Computed values

compound; case; theory; remark; result
bilayer WS2 (0° twist, halfway between AbA BcB and AbA CaC); under a vertical pressure of 8 GPa, sites lettered from the bottom, anions in capitals; r²SCAN+rVV10; not checked against measurements; "relative stacking enthalpy (AbA BcB set to zero) 54.44 meV per unit cell; interlayer distance between facing atomic planes 2.715 Å"
parallel bilayer of MoSe2 with its upper layer shifted 1/6 of the cell's long diagonal from AbA AbA stacking; under a vertical pressure of 2 GPa, sites lettered from the bottom, anions in capitals, AbA BcB is at 1/3; r²SCAN+rVV10; not checked against measurements; "relative stacking enthalpy (AbA BcB set to zero) 85.01 meV per unit cell; interlayer distance between facing atomic planes 3.363 Å; Δφ (electrostatic potential in vacuum, above minus below) -14.1 mV"
parallel bilayer of H-MoTe2 midway between AbA BcB and AbA CaC stacking; under a vertical pressure of 1 GPa, sites lettered from the bottom, anions in capitals; DFT (LDA); not checked against measurements; "relative stacking enthalpy (AbA BcB set to zero) 37.77 meV per unit cell; interlayer distance between facing atomic planes 3.367 Å"